Calculated properties

SiH$_{2}$F$_{2}$ adsorbate on the silicon-terminated (111) face of TiSi$_{2}$ in the C54 structure by rev-vdW-DF2 (remark: some starts fell apart, so it may be short-lived) => shortest bond from adsorbate Si to surface Ti 2.69 Å, shortest bond from adsorbate Si to surface Si 2.82 Å, shortest bond from adsorbate H to surface Si 1.82 Å, shortest bond from adsorbate H to surface Ti 1.83 Å, longest F-Si bond length within the adsorbate 1.63 Å, longest Si-H bond length within the adsorbate 1.88 Å
SiBr2N(CH3)2 adsorbed on Si-terminated TiSi(210) (axes b < c < a) by rev-vdW-DF2 (remark: some starts fell apart, so it may be short-lived) => shortest bond from adsorbate Si to surface Ti 2.48 Å, shortest bond from adsorbate Br to surface Ti 2.63 Å, C-N bond length within the adsorbate 1.46 Å, N-Si bond length within the adsorbate 1.72 Å, longest Si-Br bond length within the adsorbate 2.65 Å